According to AMSET without the carriers' screening of phonons (r²SCAN's bands fitted to HSE06's, with spin-orbit coupling), Cd₅SeS₄ [I-4, #82] (temperature: 600, bands: hse06, carriers: holes, doping: 19) has an AMSET hole drift mobility at T = 600 K of 8 cm²/(V s), a hole mobility μh at 600 K along the second-highest-mobility axis (AMSET) of 8 cm²/(V s), a polar optical phonon (POP) fraction of intrinsic hole scattering at 600 K of 92 %, an inverse hole lifetime due to polar phonons in the impurity-free crystal at 600 K of 207.1 per ps, an AMSET carrier mobility at a p-type doping level of 10¹⁹ cm⁻³ and T = 600 K of 7 cm²/(V s) and a p-type conductivity at p = 10¹⁹ cm⁻³ and 600 K (AMSET) of 11 S/cm. According to r²SCAN+rVV10, KPb4S5 [C2/m] has an a-axis plasma energy ħω_p of 1.41 eV, an ωp,b of 2.28 eV, a plasma frequency for light polarized along c of 1.89 eV and an ωp (maximum over directions) of 2.28 eV. According to r²SCAN, Ti7TaC8 [Fm-3m] has a mean atomic volume of 10 Å^3/atom. At the r²SCAN+U level, Li₄CoF₇ [F-43m, #216] shows a wavenumber of the lowest optical phonon at the Γ point of -106 cm-1. According to r²SCAN, the (012) surface of Y3Pd2Zn9 [Immm] has a surface energy per unit area of 1.3 J/m². According to r²SCAN+U, TiV2O4 [Imma] has a ΔEf of -2.6 eV atom⁻¹. At the strained cells' levels (r²SCAN, without spin-orbit coupling) level, RbAs [P2₁2₁2₁, #19] shows a hole deformation potential of 0.9 eV. According to r²SCAN, Pd₅Al₃ [Pbam, #55] has a principal plasma energy ratio ħω_p,mid/ħω_p,max of 0.97, a solar absorptance of a flat surface of 35 %, a luminous transmittance in daylight (10 nm film) of 30 %, a plasmonic FOM (−Re ε/Im ε) at 633 nm of 0.55, a reflectance R at λ = 633 nm of 63 % and a reflectance contrast between polarisations at 633 nm of 10 points. At the r²SCAN, with independent particles level, MnCoB₃ [Cmcm, #63] shows an extinction coefficient k of the film at 365 nm of 2.32 and a real part of the film's complex refractive index at 365 nm of 2.41. According to r²SCAN+U, NiV₂O₆ [C2/m, #12] (remark: the magnetic order is undecided) has a magnetic moment per atom of 0.0 μB/atom. According to HSE06, tungstenite (WS₂) [P6₃/mmc, #194] has a smallest HSE06 direct gap between the first and second conduction bands near the band edge (up to 5 eV) of 0.00 eV. At the r²SCAN+U level, V₄O₅(PO₄)₂ [P1, #1] shows a thermal-conductivity-weighted median phonon mean free path Λ50 at room temperature (Boltzmann transport, r2SCAN with Hubbard U) of 31.3 nm and a Γ_4ph/Γ_total of heat-carrying phonons at room temperature (r2SCAN+U, BTE) of 5.5 %. According to r²SCAN+rVV10, the (103) surface plane of Mg₃ZnTe₄ [I-42m, #121] has a surface energy per unit area of 0.6 J/m². At the r²SCAN level, Cs2SnGe3O9 [P63/m] shows a shear modulus of 40 GPa and a modulus of elasticity of 103 GPa. At the r²SCAN+rVV10 level, BaAg₆Ge₂ [P4/mmm, #123] shows a shear modulus of 30 GPa and a modulus of elasticity of 81 GPa. According to strained cells' levels (r²SCAN, without spin-orbit coupling), Mg₄ZnSe₅ [R3m, #160] has an electron deformation potential of 3.1 eV. At the r²SCAN level, the (10-1) surface plane of MoGeAs [C2/m, #12] shows a surface energy per unit area of 1.2 J/m². At the r²SCANh level, Ca₂TiO₄ [P4₁22, #91] shows a magnetic moment per atom of 0.0 μB/atom. At the HSE06 with spin-orbit coupling level, KCu₂NbSe₄ [Ama2, #40] shows a conduction-band-edge spin splitting calculated with HSE06 of 1 meV, a HSE06+SOC band gap of 2.26 eV, a spin splitting at the top of the valence band with the HSE06 hybrid functional of 0.000 meV, a linear spin-splitting coefficient at the valence band maximum (HSE06) of 0.04 eV Å, an offset of the smallest direct gap above the band gap from the HSE06 hybrid functional with spin-orbit interaction of 0.01 eV and a valence-band-edge valley splitting calculated with HSE06 of 0.000 meV. According to r²SCAN+rVV10, CdSn₂As₂ [I4₁/amd, #141] has a bulk modulus B of 53 GPa. At the r²SCAN level, MnSn₂O₆ [P4₂/mnm, #136] (remark: the magnetic order is undecided) shows a magnetic moment per atom of 0.3 μB/atom. At the r²SCAN level, RePd [P4/mmm, #123] shows a shear modulus of 129 GPa and a modulus of elasticity of 339 GPa. At the r²SCAN+U level, Ca2Ti3O8 [C2/m] shows a calculated band-gap energy of 3.4 eV. At the the Bethe-Salpeter equation for an X-ray absorption spectrum (on r²SCAN's bands) level, tetragonal PbTiO₃ [P4mm, #99] (remark: at one of O's 2 sites) shows a BSE absorption cross-section at the first O K-edge peak of 1.48 Mb. At the r²SCAN level, the (110) surface plane of Mn₂FeGa₃ [Cmce, #64] shows a surface energy per unit area of 1.4 J/m². According to r²SCAN+rVV10, BiZn2O2(PO4) [Pnma] has a magnetic moment per atom of 0.0 μB/atom. At the Boltzmann equation in PBEsol level, chalcopyrite MgSiAs₂ (temperature: 300, grain: 20) shows an average phonon thermal conductivity at room temperature from Boltzmann transport with the PBEsol functional of 11.51 W/m-K, a smallest principal value of the PBEsol BTE lattice thermal conductivity tensor at room temperature of 10.90 W/m-K, a max/min anisotropy ratio of κ_lat at room temperature from Boltzmann transport calculations using the PBEsol functional of 1.08, a mean relative phonon linewidth at room temperature (BTE, PBEsol) of 0.70 %, a ratio of off-diagonal to total phonon thermal conductivity at room temperature in a PBEsol BTE calculation of 1.00 % and a directionally averaged κL at room temperature for 20 nm grains from the PBEsol phonon BTE of 2.98 W/m-K. At the r²SCAN level, Er₄UC₄ [C2/m, #12] (remark: 4f moments left out) shows a magnetic moment per atom of 0.0 μB/atom. According to r²SCAN, La₂GeSi₂ [Cmcm, #63] has a spectral width of the hyperbolic region of 0.00 eV, a CIELAB chroma of 9, a lightness L* of 74, a redness (a*) of 4, a CIELAB b* of 8 and a smallest principal plasma frequency ħω_p of 2.11 eV. According to r²SCAN, from the Fermi surface, CoGa3 [P42/mnm] has a ⟨ħω_p⟩ of 2.53 eV. According to r²SCAN, Gd₂OSe₂ [Pnma, #62] has a shear modulus of 31 GPa and a modulus of elasticity of 82 GPa. At the r²SCAN+U with independent particles and r²SCAN+U's gap, where absorption reaches 1 per μm level, In₃CrO₆ [Ia-3, #206] (gap: own, wavelength: 589, thickness: 500) (remark: 1.00 eV above the gap) shows a threshold energy hν for an absorption coefficient of 1 per micron of 3.13 eV.